Calculated properties

| Formula | Space group | Functional | Remark | Magnetization M [μB/atom] |
|---|---|---|---|---|
| Ir3Te4Se2 | P-1 | DFT (r2SCAN) | - | 0.00 |
| chalcopyrite-ordered GaSb0.5As0.5 | - | r2SCAN+rVV10 | - | 0.00 |
| ScInS3 | I4_1/amd | DFT (r2SCAN) | - | 0.00 |
| LiAlSi2O6 | C2/c | DFT (r2SCAN) | - | 0.00 |
| Ta2TcRhAs2 | P2_1/m | DFT (r2SCAN) | - | 0.00 |
| Sr2Pd2Tl | Immm | DFT (r2SCAN) | - | 0.08 |
| Rh2GaTe | P4/nmm | DFT-PBE | - | 0.00 |
| CsTa3SnSb4 | P6/mmm | r2SCAN+rVV10 | - | 0.00 |
| olivine-type LiScGeO4 | - | DFT (r2SCAN) | - | 0.00 |
| Dy5Pd2Al | I4/mcm | DFT (r2SCAN) | 4f moments left out | 0.09 |
| Lu4C2PI | P-6m2 | r2SCAN+rVV10 | - | 0.00 |
| Ag3RhCl6 | P2_1/c | DFT (r2SCAN) | - | 0.00 |